First-principles data

DFT (r2SCAN) gives SrFeGe2 (P21/m) a magnetic moment of 0.00 μB/atom. r2SCANh predicts that Ag14BiIn7Ga6O28 (P-3) has a magnetic moment of 0.00 μB/atom.